Calculated properties

K2Pa2NpSe6 [C2/m] by r2SCAN+rVV10 => electron mass parallel to the b-axis 0.94 m_0, electron effective mass along an axis tilted 5 degrees from [10$\bar{1}$] 1.3 m_0, electron effective mass along [101] 1.9 m_0
HgI$_4$SnTl$_2$ [#12] by r2SCAN+rVV10 => electron effective mass m$_e$* at 8° from a 0.28 m_0, electron mass parallel to the b-axis 0.31 m_0, electron effective mass in a direction tilted 8 degrees from the perpendicular to the ab plane 0.36 m_0
C$_7$H$_{10}$N$_2$O$_6$ [#4] by r2SCAN+rVV10 => electron effective mass m$_e$* at 18° from a 3.5 m_0, electron effective mass in a direction tilted 18 degrees from the perpendicular to the ab plane 16 m_0, electron mass parallel to the b-axis 20 m_0
MgO$_4$W [#15] by r2SCAN+rVV10 => electron effective mass m$_e$* at 8° from a 1.4 m_0, electron effective mass in a direction tilted 8 degrees from the perpendicular to the ab plane 3.0 m_0, electron mass parallel to the b-axis 3.0 m_0